Computed values

K4PtPd in R-3m
functional: r2SCAN+rVV10+SOC
remark: doubtful
electron band mass: 0.41 m₀

SnPtS₄ in P2/m, no. 10
functional: LDA (VWN)
electron band mass: 0.45 m₀

LaOBiS₂, two-dimensional crystal
functional: DFT (PBE)
electron band mass: 0.12 m₀

Mg₂TiGeO₆ in R3, no. 146
functional: DFT-LDA
electron band mass: 1.33 m₀

orthorhombic GeS, two-dimensional crystal, 1-layer-thick film
functional: rev-vdW-DF2
electron band mass: 0.80 m₀

ordered InSe₀.₅S₀.₅ in R3m, no. 160
functional: PBE+D3(BJ)
electron band mass: 0.11 m₀

Hf₂SnS₆ in C2/m, no. 12, two-dimensional crystal, 2L
functional: r2SCAN+rVV10
electron band mass: 0.45 m₀

ordered W₀.₅Mo₀.₅S₂ in Pmmn, no. 59, two-dimensional crystal, 1-layer-thick film
functional: r2SCAN+rVV10
electron band mass: 0.38 m₀